Calculated properties

According to HSE, Co2IrSi3 (P4/mmm) has a volume of 11.2 Å^3/atom.
According to GFN1-xTB (tight binding), ordered In0.2Ga0.8As (I-4m2) has an elastic stiffness constant C44 of 29.75 GPa, a Poisson's ratio νH in the Hill approximation of 0.311, an empirical Vickers hardness estimate of 3.853 GPa, an aggregate compressional wave velocity VP of 4.207 km/s, an aggregate shear-wave velocity VS of 2.202 km/s and a Debye characteristic temperature from elastic data of 253.4 K.